Pt2NiGe (Fmmm), (010) face, terminated by half a plane of Pt, with Ni beneath / DFT-r2SCAN / displacement of surface platinum atoms away from the middle of the slab: -0.31 Å
Ag3BiCd2O6 (C2/m), (001) face, terminated by half a plane of Ag, with 3 O beneath / DFT-r2SCAN / displacement of surface silver atoms away from the middle of the slab: -0.71 Å
Gd4Zr3O12 (P-1), (01-2) face, terminated by 2 O, with O beneath / DFT-r2SCAN / displacement of surface oxygen atoms away from the middle of the slab: -0.11 Å
MgAl2Te4 (I-4), (100) face, Te-terminated, with half a plane of Te and MgAl2 beneath / r2SCAN+rVV10 / displacement of surface tellurium atoms away from the middle of the slab: 0.19 Å
SrCaSiO4 (P2_1/m), (010) face, O-terminated, with SrCaSiO2 beneath / DFT-r2SCAN / displacement of surface oxygen atoms away from the middle of the slab: -0.25 Å
Ti4CN3 (Pm-3m), (110) face, terminated by half a plane of Ti2N2, with Ti2CN beneath / DFT-r2SCAN / displacement of surface titanium atoms away from the middle of the slab: -0.22 Å / displacement of surface nitrogen atoms away from the middle of the slab: -0.09 Å
Tb2Cu2In (P4/mbm), (110) face, terminated by half a plane of In, with Tb beneath / DFT-r2SCAN / displacement of surface indium atoms away from the middle of the slab: -0.21 Å
La2Ti2O7 (P21), (100) surface, ending in TiO2 over TiO / DFT-r2SCAN / displacement of surface titanium atoms away from the middle of the slab: -0.21 Å
A15 V3Ga, (111) face, terminated by half a plane of V, with Ga beneath / DFT-r2SCAN / displacement of surface vanadium atoms away from the middle of the slab: -0.20 Å
YMg2Co (P-1), (001) surface, ending in Mg over Mg and Y / DFT-r2SCAN / displacement of surface magnesium atoms away from the middle of the slab: -0.03 Å
AgTaO(SeO3)2 (Cmcm), (310) surface, ending in OSe (out of O2Se) over 2 O, half a plane of Ag, Se, 2 O, O (out of O2Se) and Ta2O2 / r2SCAN+rVV10 / displacement of surface selenium atoms away from the middle of the slab: 0.06 Å / displacement of surface oxygen atoms away from the middle of the slab: 0.67 Å
monoclinic beta-MoO3, (010) face, O-terminated, with half a plane of O and Mo beneath / DFT-r2SCAN / displacement of surface oxygen atoms away from the middle of the slab: 0.21 Å